Calculated properties

Q: What does MACE-MPA-0 (machine-learned potential) give for Fe2O3 in R-3c (+1.5% biaxial strain in the (10-10) plane, other dimensions held)?
A: The energy relative to the unstrained structure is 6.236 meV/atom and the half-trace of the in-plane stress tensor (compression negative) is 6.132 GPa.

Q: What does PBE give for CdZnSn$_2$O$_6$ in R3 (remark: doubtful)?
A: The directional harmonic mean hole mass ⟨1/m$_h$*⟩⁻¹ is 2.895 m0.

Task: estimate the LDA result for LaNi2SnPb in I4mm.
Answer: calculated bandgap 0.0 eV

Q: What does PBEsol give for ordered Hf$_{0.25}$Zr$_{0.75}$O$_2$ in Pmm2 (+1% equibiaxial strain in (100))?
A: The maximum distance from Zr to its first-shell neighbors is 2.084 angstrom and the lattice strain Δd/d$_0$ of the (100) planes is -0.769 %.

Q: What does PBE give for Cu3Au-type PtNi$_3$?
A: The lowest ω$_{opt}$(Γ) (< 0 if imaginary) is 149.7 1/cm.

Task: estimate the PBE result for La$_3$FeAl$_2$O$_9$ in P4/mmm (remark: doubtful: the k-mesh, or the interpolation on it, may be too coarse).
Answer: largest on-site spin moment 2.242 μ_B

Task: estimate the PBEsol result for GdCo3B2 in P6/mmm (+3% uniaxial strain along [0001]).
Answer: average transverse strain -0.956 %

Q: What does WC give for GaBi in R-3m (remark: doubtful: it includes the strain energy of another functional's geometry)?
A: The energy relative to the CsCl-type phase is 48.96 meV/atom.

Task: estimate the MACE-MPA-0 (machine-learned potential) result for YLuAl2O6 in P-3m1, no. 164 ((0001) biaxial strain, ε = -1.2%).
Answer: energy relative to the unstrained structure 2.261 meV/atom and half-trace of the in-plane stress tensor (compression negative) -2.604 GPa

Task: estimate the revPBE result for LiTiTe$_2$ in P$\bar{3}$m1.
Answer: DOS within ~0.2 eV of E$_F$ 0.473 states/eV per atom, average electron speed at the Fermi level 3.020 10⁵ m/s, spin polarization ratio near the Fermi energy 20.22 % and largest on-site spin moment 0.552 μ_B

Q: What does GFN1-xTB (tight binding) give for WTi$_3$SSe$_7$ in P3m1 (remark: doubtful: it relaxed to a cell whose proportions differ from the given one's by over 8%)?
A: The lowest ω$_{opt}$(Γ) (< 0 if imaginary) is -28.82 1/cm.

Task: estimate the PBE result for TiVO$_3$ in R3c.
Answer: cell volume per atom 10 Å3/atom